Computed values

| Compound | Symmetry | Case | Theory | Density of electronic states g(E) within roughly 0.2 eV on either side of the Fermi level [states/eV per atom] |
|---|---|---|---|---|
| HfTiNbN3 | #107 | (110) slab, 6.6 Å thin film | PBE | 0.447 |